Within r²SCAN, a neutral Al monovacancy in Pd2Al [Pnma] (Al-rich) is found to have a defect formation energy without geometry optimisation of 3.06 eV and a total moment difference (final − initial) of 0.0 Bohr magnetons.

A neutral P vacancy in Hf4CuP [P4/mcc] (P-rich) was studied in r²SCAN, where its defect formation energy without geometry optimisation equals 3.74 eV and its total moment difference (final − initial) equals 0.0 Bohr magnetons.

Within r²SCAN, a neutral Li monovacancy in KLi2As [Pmmn] (Li-rich) is found to have a defect formation energy without geometry optimisation of 2.05 eV.

A neutral Ba vacancy in BaAl4O7 [Pnma] (Ba-rich) was studied in r²SCAN, where its defect formation energy without geometry optimisation equals 12.05 eV and its total moment difference (final − initial) equals 2 Bohr magnetons.

Within r²SCAN, a neutral C monovacancy in V8C7 [P4332] (12d site (0.12, 0.37, 0.88), C-rich conditions) is found to have a defect formation energy without geometry optimisation of 1.33 eV and a total moment difference (final − initial) of 0.0 Bohr magnetons.

Within r²SCAN+rVV10, a neutral In vacancy in In7AlP8 [F-43m] (site 4a at 0 0 0, In-rich) is found to have a defect formation energy without geometry optimisation of 5.07 eV.

A neutral Co monovacancy in Co2B [I4/mcm] (Co-rich) was studied in r²SCAN, where its defect formation energy without geometry optimisation equals 1.99 eV and its total moment difference (final − initial) equals -2 Bohr magnetons.

A neutral Zn monovacancy in Ca2ZnN2 [I4/mmm] (Zn-rich) was studied in r²SCAN, where its defect formation energy without geometry optimisation equals 4.05 eV and its total moment difference (final − initial) equals 2 Bohr magnetons.

A neutral N monovacancy in AlTi3N4 [Pm-3m] (1b lattice site, (x, y, z) = (0.5, 0.5, 0.5), N-rich chemical potential limit) was studied in r²SCAN, where its defect formation energy without geometry optimisation equals 2.86 eV and its total moment difference (final − initial) equals 0.0 Bohr magnetons.

Within r²SCAN, a neutral N monovacancy in antiperovskite Mn3ZnN (N-rich) is found to have a defect formation energy without geometry optimisation of 2.18 eV and a total moment difference (final − initial) of 1.7 Bohr magnetons.

A neutral F monovacancy in Sr2NF [Fd-3m] (F-rich) was studied in r²SCAN, where its defect formation energy without geometry optimisation equals 6.54 eV and its total moment difference (final − initial) equals 1 Bohr magnetons.

Within r²SCAN, a neutral Mn vacancy in Mn3N [Amm2] (site 4c at 0.32 0 0.39, Mn-rich) is found to have a defect formation energy without geometry optimisation of 2.73 eV and a total moment difference (final − initial) of 3.8 Bohr magnetons.

A neutral P monovacancy in W2O4(PO4) [P212121] (P-rich) was studied in r²SCAN+U, where its defect formation energy without geometry optimisation equals 14.52 eV and its total moment difference (final − initial) equals -5 Bohr magnetons.

A neutral P vacancy in SnP3 [R-3m] (P-rich) was studied in r²SCAN (remark: ends as Sn on P's site beside a vacancy of Sn), where its defect formation energy without geometry optimisation equals 1.88 eV.

Within r²SCAN, a neutral Zr monovacancy in ZrV2Ga4 [I4/mmm] (Zr-rich) is found to have a defect formation energy without geometry optimisation of 3.10 eV and a total moment difference (final − initial) of 0.0 Bohr magnetons.

A neutral B vacancy in V3B4 [Immm] (site 4i at 0 0 0.43, B-rich) was studied in r²SCAN, where its defect formation energy without geometry optimisation equals 1.90 eV and its total moment difference (final − initial) equals 0.0 Bohr magnetons.